Calculated properties

crystal & space group & system & functional & volume [Å³/atom] \\
\hline
trigonal PbHgSe$_2$ & P3m1, no. 156 & - & r²SCAN & 30.2 \\
orthorhombic Ga$_2$Te$_5$ & Cmc2$_1$, no. 36 & -0.8% uniaxial deformation along [100] & PET-MAD-S 1.6+D3(BJ) (machine-learned potential) & 32.0 \\